First-principles data

r2SCAN+SOC run on Sn2AgYSe4 (space group P2/m, monoclinic) (remark: The undoped crystal's own electrons and holes change the coefficient by 10 μV/K or more up to 10¹⁸ per cm³ at 600 K and up to 10¹⁹ at 900 K, and the second set's often at heavier doping and lower temperature too. Those values hang on the gap, and on giving electrons and holes the same relaxation time. r2SCAN usually makes a gap too narrow. HSE06 gives these bands a gap of 0.90 eV) finished: σ/τ in the direction of maximum conductivity at zero doping and T = 300 K = 1.4e-05 ×10¹⁸ per Ω m s, σ/τ in the direction of maximum conductivity at zero doping and T = 600 K = 0.034 ×10¹⁸ per Ω m s, σ/τ in the direction of maximum conductivity at zero doping and T = 900 K = 0.56 ×10¹⁸ per Ω m s, σ2/τ (undoped, 300 K) = 8.5e-06 ×10¹⁸ per Ω m s, σ2/τ (undoped, 600 K) = 0.019 ×10¹⁸ per Ω m s, σ2/τ (undoped, 900 K) = 0.34 ×10¹⁸ per Ω m s